Computed values

[r2SCAN] Ba2HfSe4 (P21/m): E_f = -2.0 eV/atom
[PET-OMat-S (machine-learned potential)] PtNi3Ge2 (P-6m2): E_f = -0.2 eV/atom